amorphous indium gallium oxide with an atomic In:Ga ratio of 3:1, O atom (bonded to 3 In and 1 Ga; 3.56 Å from the defect) at interstitial H (charge +1; as a hydroxyl; nearest metals In at 2.6 Å, Ga at 2.6 Å, Ga at 2.7 Å, In at 2.9 Å and In at 2.9 Å) | r2SCAN meta-GGA (remark: such values missed their lab check; a learned potential made the glass) | ¹⁷O NMR quadrupolar coupling parameter C_Q: 1.13 MHz | EFG asymmetry parameter η: 0.28
orthorhombic MgZnO2 (Pmc2₁) doped with Sb at 3.12% of the Zn sites, i.e. 6.6×10²⁰ Sb per cm³, ordered alloy host, neutral periodic dopants, undoped r2SCAN lattice kept, Wyckoff site symmetry m, no SOC | LAK on r²SCAN geometries (remark: the same calculation in HSE06 missed its lab check; another form is close in energy, and other methods may prefer it) | calculated bandgap shift upon doping, measured between the host-like band edges: 0.242 eV
Al2SiO5 (amorphous), reaction Al-O + HCl → Al-Cl + H-O of one molecule with one Al-O bond, molecule placed beside a representative 1.75 Å Al–O bond prior to reaction, attacked Al with 4 O neighbours, leaving O with 1 Si and 2 Al at 116°, 150° to the bond | r²SCAN+rVV10 (remark: a learned potential made the glass) | Al–O distance (attacked atom to leaving atom): 1.81 Å | distance from the molecule-derived Cl to the attacked Al site: 2.32 Å | distance between the attacking molecule's chlorine and the transferring hydrogen: 1.30 Å | distance between the leaving O and the transferred H: 2.36 Å
aqueous species Ti(NH3)(OH)(H2O)4²⁺, octahedral, one unpaired electron | B3LYP-D4/C-PCM with 12 explicit outer waters | dav(Ti–N_ammine): 2.216 Å | d_avg(Ti–OH): 1.854 Å | d_avg(Ti–OH₂): 2.138 Å | nHB donated to outer-shell waters: 10 | nHB accepted from outer-shell waters: 2
abstraction ScBr3(g) + CH3(g) → ScBr2(g) + CH3Br(g) | ωB97M-V//ωB97X-D3(BJ) (remark: this method missed its lab check on transition metals' reaction enthalpies) | ΔH_rxn at 298 K: 113.4 kJ/mol | ΔG of reaction at 100 °C and 1 bar: 113.0 kJ/mol | ΔG of reaction at 200 °C and 1 bar: 113.0 kJ/mol | ΔG of reaction at 300 °C and 1 bar: 113.2 kJ/mol | ΔG of reaction at 400 °C and 1 bar: 113.5 kJ/mol
a-In–Ga–Zn–O with cation ratio In:Ga:Zn = 2:1:1, O atom (neighbours Ga at 1.86 Å (which has 4 O), Zn at 1.92 Å (4 O), In at 2.14 Å (6 O)), defect-free, melt-quenched sample 6, broadened by 1 eV, energy scale aligned to the experimental peak of ZnO | r²SCAN with a full core hole (remark: not checked against measurements; a learned potential made the glass) | O K-edge absorption cross section at the 1st of 3 peaks: 0.88 Mb | σ_peak (O K-edge, 2nd of 3 peaks): 0.93 Mb | O K-edge XANES intensity at the top of peak 3 of 3 (as a cross section): 0.94 Mb
Hf in P63/mmc, in shear on (0001) along [1-100], other stresses relaxed | r2SCAN meta-GGA | strain energy at 15.4% shear strain: 86.9 meV per atom | strain energy at 17.5% shear strain: 105.9 meV per atom | strain energy at 21% shear strain: 116.6 meV per atom
diamond cubic Si in Fd-3m, S on Si's site next to interstitial O, net spin 1 μB at charge +1 and 0 μB at charge 0, in a metastable form at charge 0 | HISS (remark: such values missed their lab check) | vertical defect-to-conduction-band transition energy, initial charge 0: 0.12 eV | vertical optical emission energy, defect to valence band, charge 0 before capture: 1.30 eV | vertical optical ionization energy, hole to the valence band, initial charge state +1: 1.39 eV
corundum (Al2O3), tantalum at an interstitial site (Ta_i), charge +1, spin 1, about S6 symmetry, nucleus: Al with 6 O at 1.85 to 1.98 Å, 5.15 Å from the atom with the most spin, mean of 6 alike | DD-PBE0 on HSE06 geometries | e²qQ/h of ²⁷Al: 2.42 MHz | N↑ − N↓ in the atom's Voronoi cell: 0.000 electrons
beta-Si3N4 in P6_3/m, magnesium–silicon defect pair (MgSi–SiN), N site, CN = 3 (Si), d_avg = 1.74 Å, M = 0 μB (q = -1), 1 μB (q = -2), metastable at q = -1 | DD-r²SCAN (remark: such barriers missed their lab check, and real ones can be far lower) | classical e⁻ capture barrier (CCD curve crossing, q_initial = -1): 0.26 eV | Marcus barrier for electron capture in charge state -1: 0.30 eV | non-radiative hole-capture barrier by Marcus theory, starting from charge state -2: 1.56 eV
reaction Ni(iPr-amd)2(g) + 3/4 [AlH(CH3)2]2(g) → NiAl(s) + 1/2 Al(CH3)3(g) + 2 CH3CH(CH3)NC(CH3)NC(CH3)CH3(g) + H2(g) + 3/2 CH4(g), iPr-amd: N,N'-diisopropylacetamidinate | optB88-vdW//rev-vdW-DF2 (remark: this method missed its lab check, putting depositions too far uphill) | E_elec(products) − E_elec(reactants): -0.76 eV | reaction free energy ΔG(T = 200 °C, pi = 1 bar for each gas): -3.37 eV | reaction free energy ΔG(T = 300 °C, pi = 1 bar for each gas): -3.86 eV | reaction free energy ΔG(T = 400 °C, pi = 1 bar for each gas): -4.35 eV
the reaction Zr(CH3C(CH2)CH3)Cl3* → ZrCl3* + CH3C(CH2)CH3* on Al-terminated D023-ZrAl3(110) | RPBE//rev-vdW-DF2 | forward activation barrier from the adsorbed reactant: 1.08 eV
AuAl2 in Fm-3m, cobalt diffusing by the vacancy mechanism, replacing aluminum, with an aluminum-site vacancy as its partner | RPBE on r²SCAN geometries | magnetic moment of Co in the lowest-energy state: 0.82 μB
rutile SnO2, nickel substituting for tin (NiSn), charge -2, spin 1, about D2h symmetry, nucleus: Sn with 6 O at 2.01 to 2.09 Å, 3.68 Å from the atom with the most spin, mean of 4 alike | r²SCAN on HSE06 geometries | N↑ − N↓ in the atom's Voronoi cell: 0.003 electrons
gas-phase dissociation BMe3(OMe2)⁺ → BMe2(OMe2) + CH3⁺ | ωB97M-V//ωB97X-D3(BJ) (remark: not checked against measurements) | dissociation energy at 0 K: 5.77 eV
gas-phase dissociation MoO2H(iPr-amd) → Mo(O)H(iPr-amd) + O, iPr-amd: N,N'-diisopropylacetamidinato | B2GP-PLYP-D3(BJ)//ωB97X-D3(BJ) (remark: not checked against measurements; a ground state's spin is unsure) | BDE at 0 K: 6.66 eV
the gas-phase oxygen transfer Ir(hfac)(CO)2 + N2O → IrO(hfac)(CO)2 + N2, hfac: hexafluoroacetylacetonate | r²SCAN-D4//ωB97X-D3(BJ) (remark: the same calculation in ωB97M-V missed its lab check on transition metals' reaction enthalpies) | ΔH_rxn at 298 K: 40.6 kJ/mol
Ta3N5 (amorphous), reaction Ta-N + H2 → Ta-H + H-N of one molecule with one Ta-N bond, at the bond with the lowest TS energy found | PBE0-D3(BJ) on r²SCAN+rVV10 geometries (remark: barely checked against measurements; a learned potential made the glass; probably about 0.2 eV too low, to judge by coupled cluster on molecules; the search is unsure in glasses with a metal; the attacked bond doesn't fully break) | barrier to reaction from the molecule's energetically most favourable state beside the bond: 0.29 eV
a-In–Ga–Zn–O with cation ratio In:Ga:Zn = 1:3:6, Zn atom (bonded to 4 O; 2.76 Å from the defect) at an O vacancy (charge +2; the missing O was bonded to 1 Ga and 3 Zn; nearest metals Zn at 2.0 Å, Zn at 2.5 Å, Zn at 2.8 Å, Zn at 2.8 Å and Ga at 3.0 Å) | r2SCAN meta-GGA (remark: not checked against measurements; a learned potential made the glass; includes a lasting rearrangement of the glass; without the cell's charged background, about 0.2 eV higher per unit of positive charge; with the core hole its sign may differ) | initial-state Zn 1s binding energy relative to the average for zinc in the defect-free film: 0.71 eV | initial-state Zn 1s core-level binding energy shift relative to the same atom in the defect-free structure: 0.33 eV
AlN in P6_3mc, interstitial carbon at an a-type threading edge dislocation (TED), Burgers vector 1/3⟨11-20⟩, line along [0001], glide plane (1-100), core structure: 4 ring, one defect per 10.0 Å of line | HSE06 on r²SCAN geometries (remark: the same calculation in r2SCAN missed its lab check in Si; the clean core has a lower form, which was corrected for; the core shifts or is rebuilt, so it depends on the defects' spacing) | binding energy to the dislocation in charge state 0 (positive = attractive): 4.95 eV | binding energy to the dislocation in charge state +2 (positive = attractive): 5.35 eV | binding energy to the dislocation in charge state +1 (positive = attractive): 4.82 eV | binding energy to the dislocation in charge state -1 (positive = attractive): 5.73 eV | binding energy to the dislocation in charge state -2 (positive = attractive): 6.37 eV
ordered Mg0.125Zn0.875Se in F-43m, silicon substituting for selenium (SiSe), ordered alloy, 16e site, 4 Zn neighbours at a mean 2.47 Å, most favourable growth conditions, Δμ_Si = 0 eV and Δμ_Se = -1.7 eV relative to the elements | r²SCAN with HSE06 band edges + a polaron self-interaction correction (remark: not checked against measurements) | E_form at the VBM (q = -1): 3.87 eV | formation energy (EF = Eg/2): 2.62 eV
protolytic elimination of CH3CHCH2 from Mo(CH2CHCH2)4 + HCl to form Mo(CH2CHCH2)3Cl in the gas phase | transition-state theory with Eckart tunneling on PW6B95-D3(BJ)//ωB97X-D3(BJ) (remark: the same calculation in ωB97M-V missed its lab check on rates) | log10 of the bimolecular rate constant in cm³/(molecule·s) at 100 °C (high-pressure limit): -23.7 | log10 of the bimolecular rate constant in cm³/(molecule·s) at 200 °C (high-pressure limit): -21.4 | log10 of the bimolecular rate constant in cm³/(molecule·s) at 300 °C (high-pressure limit): -19.9 | log10 of the bimolecular rate constant in cm³/(molecule·s) at 400 °C (high-pressure limit): -18.8
CH3CH2I* on dmbd-precovered Ru(0001) (1.3 dmbd/nm²), 1.59 nm² cell, dmbd: 2,3-dimethylbutadiene | rev-vdW-DF2 (remark: this method missed its lab check on clean surfaces; the clean surface's cell may differ in width) | change in adsorption energy relative to the clean surface (positive = weaker binding): 0.15 eV
ordered In0.5Al0.5P in P-4m2, ruthenium substituting for aluminum (RuAl) | r2SCAN meta-GGA (remark: this charge state isn't settled) | dNN(Ru–P) at q = -1: 2.33 Å | Δr(Ru) from the lattice site, q = -1: 0.00 Å | dNN(Ru–P) at q = -2: 2.33 Å | Δr(Ru) from the lattice site, q = -2: 0.01 Å